Computed values

When NaCd2 in Fd-3m is calculated with SevenNet-l3i5 (machine-learned potential), the ΔHf is -0.1 eV per atom. Measurements on NaCd2 (γ) find a formation enthalpy of -35 kJ/mol.
We ran vdW-DF2 on Pt3PdGeSi3 in Pm and found that its ΔHf is -0.4 eV per atom.
When Sr4PtO6 in R-3c is calculated with SevenNet-l3i5 (machine-learned potential), the ΔHf is -2.2 eV per atom.
When GeNbCSn in Pmm2 is calculated with PBE, the ΔHf is 0.5 eV per atom.